crystal & space group & method & result \\
\hline
Li$_{6}$CuAl$_{2}$ & No. 166 & DFT (r2SCAN) & formation energy from the elements -0.10 eV/atom \\
LiBaSb & P63/mmc & DD-r2SCANH with spin-orbit coupling & calculated bandgap 1.38 eV \\
MgVPt$_{6}$ & No. 225 & DFT (r2SCAN) & average volume per atom 14.9 Å3/atom \\
CaCu3Pt3O8 & R3 & DFT (r2SCAN) & G 55 GPa; elastic modulus (E) 149 GPa \\